Calculated properties

(110) surface of silicon with every outermost atom terminated by a single hydrogen atom, etch step (*Si)(*SiH)Si(OH)2 + HF(g) → (*SiH)SiF(OH)2 + *SiH (HF breaking the Si-Si back bond; once the site has reacted with 1 H2O), simulation box with 1.25 nm² in-plane area | rev-vdW-DF2//r2SCAN+rVV10 (remark: r2SCAN+rVV10 missed its lab check on barriers) | E<sub>a</sub> (from the adsorbed state) 1.51 eV | transition-state energy relative to the separated reactants 0.97 eV | reverse barrier 2.86 eV
α-cristobalite SiO2(101) with 4.9 single silanols per nm², reaction O-AlEt2* + O3 → O-AlEt(CH2CH2-OOOH)* (oxidant's insertion; following O-H* + AlEt3 → O-AlEt2* + C2H6; the grafted Al is bonded to one O and one OH of the surface), 1.63 nm² cell | RPBE//r2SCAN+rVV10 (remark: not checked against measurements; a higher saddle may lie on the way; a lower path may exist; a spin crossing wasn't calculated; a structure isn't fully relaxed; an electron probably moves on adsorption; its electronic state is in doubt; one determinant describes ozone poorly; the surface has already gained unpaired spins) | E<sub>a</sub> from the adsorbed state 0.64 eV
amorphous Si<sub>3</sub>N<sub>4</sub> terminated with 4.3 F atoms and 4.3 NH groups per nm², etch step (*N)3SiF + HF(g) + NH3(g) → (*N)2SiF2 + *NH + NH3(g) (HF breaking the Si-N back bond, with NH3 as the proton's relay), site: Si, initial bonds: F 1.58 Å, N 1.73 Å, N 1.77 Å, N 1.80 Å, bond broken: 1.80 Å, cell area: 1.16 nm² | rev-vdW-DF2//r2SCAN+rVV10 (remark: r2SCAN+rVV10 missed its lab check on barriers; a barrierless path may exist; a higher saddle may lie on the way; a lower path may exist; its edge-sharing tetrahedra may be unusually reactive; one patch of a glass that a learned potential made; one site of one small amorphous model; the saddle covers only a later part of the step; the surface is metastable, as it has a lower form) | E<sub>a</sub> from the start of the path 2.61 eV | transition-state energy relative to the separated reactants 0.70 eV
bare monoclinic HfO2(001), etch step *HfBr2 + HBr(g) → *HfBr2-Br + H (on 1 O), where Br is shared with Hf (HBr splitting its H-Br bond; once the site has reacted with 2 HBr), 1.06 nm² cell | HSE06-D3(BJ)//r2SCAN+rVV10 (remark: not checked against measurements; the surface is metastable, as it has a lower form) | E<sub>a</sub> from the adsorbed state 0.04 eV | transition-state energy relative to the separated reactants -0.35 eV | overall energy barrier (largest energy rise from any state to any later state) 0.04 eV
glassy GeS<sub>2</sub>, reaction Ge-S + HCl → Ge-Cl + H-S of one molecule with one Ge-S bond, via the lowest-energy TS located among the bonds studied | r2SCAN+rVV10 (remark: barely checked against measurements; a learned potential made the glass; probably about 0.2 eV too low, to judge by coupled cluster on molecules; the molecule may have easier ways to react; the attacked bond doesn't fully break) | barrier to reaction from the molecule's energetically most favourable state beside the bond 0.05 eV
bare Al(111) facet, reaction SiH3(NiPr2) → SiH3* + NiPr2* (dissociative adsorption), slab model with a 1.10 nm² lateral cell | r2SCAN+rVV10 (remark: this method missed its lab check on barriers; a higher saddle may lie on the way; a lower path may exist) | E<sub>a</sub> from the adsorbed state 1.02 eV | transition-state energy relative to the separated reactants 0.50 eV | reverse barrier 0.08 eV | overall activation energy, largest rise from any state to a later one 1.02 eV
H-terminated Ge(100)-(2×1) (one H per dimer atom), etch step (*Ge)2(*GeH)Ge• + SF4(g) → (*Ge)2(*GeH)GeF + SF3(g) (the dangling bond taking F from SF4), simulation box with 1.28 nm² in-plane area | r2SCAN+rVV10 (remark: this method missed its lab check on barriers; semilocal DFT tends to lower or remove radicals' barriers) | E<sub>a</sub> (from the adsorbed state) 0.49 eV | transition-state energy relative to the separated reactants -0.02 eV | reverse barrier from the adsorbed products 1.19 eV | overall E<sub>a</sub> (max. rise from any state to a later one, incl. desorption) 0.49 eV
otherwise uncovered (110) surface of GaAs, reaction In(CH3)2* → InCH3* + CH3* (decomposition of an adsorbed fragment; the group's CH3 moves to a surface Ga atom that is three or more bonds from its site, and its In atom bonds to a surface As atom that is two bonds from its site) at two bonded surface atoms (Ga-CH3 and As-In(CH3)2), slab model with a 1.35 nm² lateral cell | ωB97M-V//r2SCAN+rVV10 (remark: r2SCAN+rVV10 missed its lab check on barriers; the saddle covers only part of the step; the surface rearranged as it relaxed) | E<sub>a</sub>, largest rise from a local minimum to a saddle point 0.38 eV
hydroxylated α-Al<sub>2</sub>O<sub>3</sub>(0001) with 15.3 bridging OH/nm², reaction (O)2AlEt* + H2O → (O)2Al(OH)* + C2H6 (co-reactant's ligand exchange; following O-H* + AlEt3 → O-AlEt2* + C2H6 and then O-H* + O-AlEt2* → (O)2AlEt* + C2H6; the grafted Al is bonded to two O and one OH of the surface), slab model with a 1.37 nm² lateral cell | rev-vdW-DF2//r2SCAN+rVV10 (remark: r2SCAN+rVV10 missed its lab check on barriers) | E<sub>a</sub> from the adsorbed state 1.02 eV | transition-state energy relative to the separated reactants 0.40 eV | reverse barrier from the adsorbed products 2.12 eV
(0001)-oriented GaN with −3.0% in-plane lattice strain and an otherwise H-covered surface, reaction NH3(g) + CH3* → NH2* + CH4(g) (exchange with a surface group; the molecule's H atom bonds to the surface group's C atom, and the rest of the molecule stays on the surface) at a surface Ga atom, θ_H = 0.75 ML, neighbouring Ga site occupied by H, cell area 0.99 nm² | ωB97M-V//r2SCAN+rVV10 (remark: not checked against measurements) | E<sub>a</sub> from the adsorbed state 1.69 eV | transition-state energy relative to the separated reactants -0.31 eV | reverse barrier from the adsorbed products 0.34 eV
(10-10) face of AlN with no preadsorbed species, etch step SOCl2(g) → Cl (on 1 Al) + SOCl (on 1 Al and 1 N), with the surface's Al-N formed, and Al-N parted (SOCl2 breaking its S-Cl bond), simulation box with 0.93 nm² in-plane area | r2SCAN+rVV10 (remark: not checked against measurements; crowded by its periodic images; no saddle was found) | E<sub>a</sub> from the start of the path 0.00 eV
hydroxylated anatase TiO2(001), with 4.7 terminal OH per nm², reaction OH* + H2O2 → OOH* + H2O (surface group's replacement), 1.28 nm² cell | ωB97M-V//r2SCAN+rVV10 (remark: not checked against measurements; a higher saddle may lie on the way) | E<sub>a</sub> from the adsorbed state 0.67 eV | transition-state energy relative to the separated reactants -0.07 eV | reverse barrier from the adsorbed products 0.53 eV | effective energy barrier including the desorption step (largest climb from any state to any later state) 0.76 eV
In-adatom-stabilized clean InN(0001)-(2×2) surface, reaction N2H4(g) → N2H3* + H* (dissociative adsorption; N2H3 goes to the In rest atom and H to the In adatom) at an adatom and the nearest rest atom (bare In and bare In), slab model with a 1.30 nm² lateral cell | rev-vdW-DF2//r2SCAN+rVV10 (remark: r2SCAN+rVV10 missed its lab check on barriers; a structure isn't fully relaxed; its electronic state is in doubt; the surface has already gained unpaired spins) | E<sub>a</sub> from the adsorbed state 1.35 eV
amorphous SrTiO3, reaction Ti-O + NH3 → Ti-NH2 + H-O of one molecule with one Ti-O bond, at one 1.92 Å bond picked as typical, with the attacked Ti bonded to 5 O, and the leaving O to 3 Ti and 2 Sr at angles of 84°, 92°, 102° and 114° to the bond | r2SCAN on r2SCAN+rVV10 geometries (remark: barely checked against measurements; a learned potential made the glass; other bonds change too; probably about 0.2 eV too low, to judge by coupled cluster on molecules; the search is unsure in glasses with a metal; includes the molecule's move from another atom, where it may react more easily; the attacked bond doesn't fully break) | barrier to reaction from the molecule's energetically most favourable state beside the bond 1.15 eV
HfF<sub>4</sub> (-111), ligand transfer F* + Si(CH3)4 → CH3* + SiF(CH3)3, which hands CH3 to a top Hf atom (originally bonded to 6 F), periodic surface cell, 1.78 nm² in area | RPBE//r2SCAN+rVV10 (remark: r2SCAN+rVV10 missed its lab check on barriers) | E<sub>a</sub> from the adsorbed state 1.83 eV | transition-state energy relative to the separated reactants 2.47 eV | reverse barrier from the adsorbed products 0.90 eV | overall activation barrier including product desorption (maximum energy increase from any state to a subsequent one) 2.47 eV
SnF<sub>4</sub> (001), ligand transfer F* + AlCl2(CH3) → Cl* + AlFCl(CH3), which hands Cl to a top Sn atom (originally bonded to 6 F), periodic surface cell, 1.65 nm² in area | HSE06-D3(BJ)//r2SCAN+rVV10 (remark: r2SCAN+rVV10 missed its lab check on barriers; a higher saddle may lie on the way) | E<sub>a</sub> from the adsorbed state 0.34 eV | transition-state energy relative to the separated reactants -0.80 eV | reverse barrier from the adsorbed products 0.80 eV | overall activation barrier including product desorption (maximum energy increase from any state to a subsequent one) 1.00 eV
C(100)-(2×1) diamond surface bearing two H per surface dimer, one on each atom, etch step (*C)2(*CH)CH + CH3(g) → (*C)2(*CH)C• + CH4(g) (CH3• taking H), simulation box with 1.01 nm² in-plane area | r2SCAN+rVV10 (remark: this method missed its lab check on barriers; semilocal DFT tends to lower or remove radicals' barriers) | E<sub>a</sub> (from the adsorbed state) 0.42 eV | transition-state energy relative to the separated reactants 0.30 eV | reverse barrier from the adsorbed products 0.54 eV
clean (110) surface of InP, reaction Zn(C2H5)2(g) → ZnC2H5* + C2H5* (dissociative adsorption; ZnC2H5 goes to the P atom and C2H5 to the In atom) at two top atoms that face each other across a trough (bare In and bare P), simulation box cross-sectional area: 1.47 nm2 | r2SCAN+rVV10 (remark: this method missed its lab check on barriers) | activation energy E<sub>a</sub> measured from the adsorbed state 0.26 eV | transition-state energy relative to the separated reactants -0.93 eV | reverse barrier 0.20 eV | overall activation energy (maximum energy increase from any state to any later state) 0.26 eV
hydroxylated β-Ga2O3(010), with 5.8 terminal OH and 5.8 bridging OH per nm², reaction O-Sn(OMe)3* + H2O → O-Sn(OH)(OMe)2* + MeOH (co-reactant's ligand exchange; following O-H* + Sn(OMe)4 → O-Sn(OMe)3* + MeOH; the grafted Sn is bonded to two O and one OH of the surface), 1.37 nm² cell | RPBE//r2SCAN+rVV10 (remark: r2SCAN+rVV10 missed its lab check on barriers) | E<sub>a</sub> from the adsorbed state 1.15 eV | transition-state energy relative to the separated reactants 0.89 eV | reverse barrier from the adsorbed products 1.17 eV
vicinal 4H-SiC(0001) surface with bilayer steps and H termination, reaction AlCH3(g) + H* → AlH(CH3)* (insertion in a surface bond) at a surface C atom at a step's edge, slab model with a 2.62 nm² lateral cell | rev-vdW-DF2//r2SCAN+rVV10 (remark: not checked against measurements; a barrierless path may exist) | E<sub>a</sub> from the adsorbed state 1.21 eV | transition-state energy relative to the separated reactants 0.93 eV | reverse barrier 2.11 eV | overall activation energy, largest rise from any state to a later one 1.21 eV